the gas-phase dissociative electron attachment e⁻ + InHFCl → InHF⁻ + Cl | PBE0-D3(BJ)//ωB97X-D3(BJ) (remark: not checked against measurements) | reaction threshold energy from thermochemistry at 0 K: 1.93 eV